{"formula": "Ti7ZrN4", "sg": "Imm2, No. 44", "xc": "r²SCAN", "mean interatomic distance between titanium and its 3 nearest neighbouring atoms [angstrom]": 2.086}